Computed values

compound & system & theory & remark & shortest cell edge in the pseudocubic setting [angstrom] & intermediate edge length of the pseudocubic cell [angstrom] & largest pseudocubic lattice parameter [angstrom] \\
\hline
vacancy-compensated In-doped HfO$_2$ in the antipolar Pbca structure, 6.25% In on cation sites, 1.56% V_O on O sites & in-plane lattice fixed to the polar phase's (111) plane at 0% biaxial strain, most stable orientation of this phase, one Hf$_{30}$In$_2$O$_{63}$ special quasirandom structure & GGA-PBEsol & not checked against measurements & 5.014 & 5.046 & 5.227 \\
HfO$_2$, tetragonal, S.G. P42/nmc, C on 3.12% of anion sites, compensating O vacancies on 3.12% of O sites & relaxed lattice, Hf$_{32}$C$_2$O$_{60}$ simulation cell & LDA & not checked against measurements; the tetragonal cell is distorted, and is tetragonal only on average & 5.023 & 5.036 & 5.081 \\
Mg-substituted m-phase HfO$_2$ (P21/c) with a Mg cation fraction of 6.25% and a compensating O-vacancy fraction of 3.12% & in-plane lattice fixed to the polar phase's (111) plane at -2% biaxial strain, most stable orientation of this phase, one Hf$_{30}$Mg$_2$O$_{62}$ special quasirandom structure & GGA-PBEsol & not checked against measurements; the monoclinic phase is strongly distorted & 5.037 & 5.123 & 5.286 \\
tetragonal HfO$_2$ (P42/nmc) with cation sites 3.12% occupied by Sr and O sites 1.56% vacant for compensation and 1.56% vacant uncompensated & zero external stress, random alloy modelled by one Hf$_{31}$SrO$_{62}$ SQS & HSE & not checked against measurements; the tetragonal cell is distorted, and is tetragonal only on average & 5.091 & 5.093 & 5.161 \\
vacancy-compensated Ca-doped Hf$_{0.5}$Zr$_{0.5}$O$_2$ in the antipolar Pbca structure, 6.25% Ca on cation sites, 3.12% V_O on O sites & in-plane lattice fixed to the polar phase's (001) plane at -2% biaxial strain, most stable orientation of this phase, one Hf$_{15}$Zr$_{15}$Ca$_2$O$_{62}$ special quasirandom structure & GGA-PBEsol & not checked against measurements & 4.939 & 5.144 & 5.263 \\
Ca,W co-doped antipolar orthorhombic Pbca ZrO$_2$ with 6.25% Ca and 6.25% W on the cation sites & zero external stress, random alloy modelled by one Zr$_{28}$Ca$_2$W$_2$O$_{64}$ SQS & r²SCAN & not checked against measurements & 5.052 & 5.107 & 5.265 \\
Mg,W co-doped antipolar orthorhombic Pbca HfO$_2$ with 6.25% Mg and 6.25% W on the cation sites & zero external stress, random alloy modelled by one Hf$_{28}$Mg$_2$W$_2$O$_{64}$ SQS & GGA-PBEsol & not checked against measurements & 4.973 & 5.036 & 5.199 \\
nonpolar orthorhombic Pbcn polymorph of ZrO$_2$ in which Y occupies 6.25% of the metal positions and Cl occupies 3.12% of the anion positions & zero external stress, random alloy modelled by one Zr$_{30}$Y$_2$O$_{62}$Cl$_2$ SQS & r²SCAN+rVV10 & not checked against measurements & 5.062 & 5.242 & 5.675 \\
polar Pca2₁ ZrO$_2$ containing Er on 6.25% of cation sites together with compensating O-site vacancies on 1.56% of O sites & in-plane lattice fixed to the polar phase's (001) plane at 0% biaxial strain, most stable orientation of this phase, one Zr$_{30}$Er$_2$O$_{63}$ special quasirandom structure & r²SCAN & not checked against measurements & 5.086 & 5.124 & 5.294 \\
monoclinic (P21/c) ZrO2 with Al on 12.5% of the cation sites and compensating vacancies on 3.12% of the O sites & clamped to the polar phase's (001) plane at +2% biaxial strain, in its own lowest orientation, one quasi-random Zr28Al4O62 cell & r²SCAN & not checked against measurements & 5.099 & 5.138 & 5.372 \\
Al+Mo co-substituted Hf$_{0.5}$Zr$_{0.5}$O$_2$ with the tetragonal P42/nmc structure (cation-site fractions: 12.5% Al, 6.25% Mo) & zero external stress, random alloy modelled by one Hf$_{13}$Zr$_{13}$Al$_4$Mo$_2$O$_{64}$ SQS & r²SCAN & not checked against measurements; the tetragonal cell is distorted, and is tetragonal only on average & 5.032 & 5.049 & 5.242 \\
antipolar orthorhombic (Pbca) HfO2 with Y on 12.5% of the cation sites and compensating vacancies on 3.12% of the O sites & clamped to the polar phase's (001) plane at -2% biaxial strain, in its own lowest orientation, one quasi-random Hf28Y4O62 cell & GGA-PBEsol & not checked against measurements & 4.954 & 5.134 & 5.266 \\